Computed values

| formula | system | functional | remark | formation energy of the defect with charge q = 0 [eV] |
|---|---|---|---|---|
| Si vacancy near the Al2O3/Si(001) interface | 8.6 Å into the Si from interface 2, the lower (001) face of Si against Al2O3, at a site bonded to 4 Si, Fermi level at the VBM of Si, against Si | HSE06 | one site in one model; a broken-symmetry spin state; not checked against measurements | 4.24 |